pristine (0001) facet of hexagonal-phase La2O3, Cl atom (bonded to 2 La of the surface) of reacted SiH2Cl2 (split into ClH2Si (on La and O) and Cl (on La)), 0.83 nm⁻² coverage by r²SCAN+rVV10 (remark: other products may be lower) => smallest r(Cl–La) to a substrate atom 2.98 Å, longest Cl–La bond length to the surface 3.02 Å, height relative to the topmost heavy atom of the surface before adsorption 1.7 Å